Calculated properties

Task: estimate the PBEsol ΔSCF on r²SCAN+rVV10 geometries result for non-crystalline Al2O3 carrying 7.2 OH per nm² of surface (remark: one small patch, and a learned potential made the glass; the surface is metastable, as it has a lower form; its calibration, in a metal, may not carry over).
Answer: Al 2p3/2 core-level binding energy of an interior atom about 5 Å below the surface (relative to vacuum, calibrated against one experimental peak) 78.93 eV